Calculated properties

Q: What does r2SCAN+rVV10//rev-vdW-DF2 give for the reaction Ru(EtCp)2* + O* → Ru(cyclo[C(CHCH3)CHCHCHCH])(EtCp)* + OH* on Ru(0001) precovered with 7.5 O per nm² (1.59 nm² cell) (remark: the same calculation in rev-vdW-DF2 missed its lab check on clean surfaces' barriers)?
A: The reaction barrier referenced to the separately adsorbed reactants is 1.46 eV.

Q: What does r2SCAN+rVV10//rev-vdW-DF2 give for the reaction Mo(CH2CHCH2)* + O* → Mo(CH2CCH2)* + OH* on the Mo(111) surface (remark: the same calculation in rev-vdW-DF2 missed its lab check)?
A: The reaction barrier referenced to the separately adsorbed reactants is 1.36 eV.

Q: What does RPBE//rev-vdW-DF2 give for H transfer from adsorbed H2O to adsorbed acac, giving Hacac* + OH*, on Rh(111) (Hacac: acetylacetone (enol), acac: acetylacetonate) (remark: the saddle is mainly another motion than the bond's breaking)?
A: The reaction barrier referenced to the separately adsorbed reactants is 0.45 eV.